Cs7O2I3 [Cmmm], (021) surface by r2SCAN+rVV10 -> surface energy γ 0.21 J/m2